Simulation summary

HSE06@PBE gives the (11-20) surface of α-LiAlO2 (R-3m) (4.2 Å film) an ionization potential of 6.59 eV.

DFT-PBEsol gives a sheet of In2TeSe an ionization potential of 5.02 eV.

DFT (LDA) predicts that a two-dimensional crystal of SnO (Pmn2₁) (2-layer stack) has an ionization potential of 5.40 eV. In the lab, SnO (P4/nmm) shows an ionisation energy of 4.65 eV (film, p-type, measured in air, photoelectron spectroscopy in air).

rSCAN gives ordered GeS₀.₄Te₀.₆(010) (Cm) (film 8.0 angstroms in thickness) an ionization potential of 4.96 eV.

revPBE+D3 predicts that a two-dimensional crystal of ZnGeBr₆ (R3) (1-layer) has an ionization potential of 6.89 eV.

vdW-DF-C09 predicts that a sheet of SiV2MoO10 (P-4) (2 layers) has an ionization potential of 8.30 eV.

PBE0@PBE predicts that the (110) surface of tetragonal SiS2 (I-42d) (13.3 Å film) has an ionization potential of 7.89 eV.

r2SCAN+rVV10 gives a two-dimensional crystal of Sc₂Se₂Te (R3m) (3-layer stack) (remark: doubtful) an ionization potential of 5.74 eV.